When the (100) surface of RuO2 [P42/mnm] (11.2 Å film) is calculated with WC (remark: doubtful: it includes the strain energy of another functional's geometry), the E$_{surf}$ is 1.63 J/m².
When SnGe$_{2}$Se$_{3}$ (11$\bar{2}$0) [P3m1, No. 156] (4.0 Å thick) is calculated with AM05 (remark: doubtful: it includes the strain energy of another functional's geometry), the E$_{surf}$ is 0.18 J/m².
We ran PBEsol on AlGaNAs (11$\bar{2}$0) [P3m1, No. 156] (7.0 Å thick) and found that its E$_{surf}$ is 0.11 J/m².
We ran vdW-DF-C09 on Sn$_{2}$CuZr (100) [P4/nmm, No. 129] (8.3 Å thick) (remark: doubtful: it includes the strain energy of another functional's geometry) and found that its E$_{surf}$ is 1.57 J/m².
We ran PBEsol on a (100)-oriented surface of VO$_{2}$(R) (11.3 Å thick) and found that its E$_{surf}$ is 0.70 J/m².
When SnPb$_{2}$SSe$_{2}$ (11$\bar{2}$0) [P3m1, No. 156] (6.5 Å thick) is calculated with PBE, the E$_{surf}$ is 0.37 J/m².
When the (11-20) surface of Ga2PSb [P3m1] (4.1 Å film) is calculated with r2SCAN, the E$_{surf}$ is 0.42 J/m².
We ran MACE-MPA-0 (machine-learned potential) on InNi$_{2}$La$_{2}$ (100) [P4/mbm, No. 127] (7.5 Å thick) and found that its E$_{surf}$ is 0.94 J/m².
We ran r2SCAN+D4 on AlGaAs$_{2}$ (11$\bar{2}$0) [P3m1, No. 156] (8.0 Å thick) and found that its E$_{surf}$ is 0.82 J/m².
When the (11-20) surface of AlGaP2 [P3m1] (7.8 Å film) is calculated with LDA (remark: doubtful: it includes the strain energy of another functional's geometry), the E$_{surf}$ is 0.92 J/m².
We ran PET-OMat-S (machine-learned potential) on the (10-10) surface of CoPd [R-3m] (4.6 Å film) and found that its E$_{surf}$ is 1.65 J/m².
We ran vdW-DF-C09 on the (110) surface of MoGeSi [I4mm] (4.6 Å film) (remark: doubtful: it includes the strain energy of another functional's geometry) and found that its E$_{surf}$ is 2.31 J/m².
We ran revPBE on Pd (111) [Fm$\bar{3}$m, No. 225] (9.1 Å thick) (remark: doubtful: it includes the strain energy of another functional's geometry) and found that its E$_{surf}$ is 1.14 J/m². When Pd (fcc, Fm-3m) is measured, the mean surface energy is 2.1 J/m².
When the (010) surface of Ga3AlAs3Sb [Cm] (8.2 Å film) is calculated with PBEsol, the E$_{surf}$ is 0.64 J/m².
We ran optB88-vdW on the (010) surface of Nb2AsP [Imm2] (5.1 Å film) (remark: doubtful: it includes the strain energy of another functional's geometry) and found that its E$_{surf}$ is 2.63 J/m².
When TiTa$_{2}$C$_{3}$ (001) [Immm, No. 71] (18.7 Å thick) is calculated with PET-MAD-S 1.6 (machine-learned potential), the E$_{surf}$ is 3.88 J/m².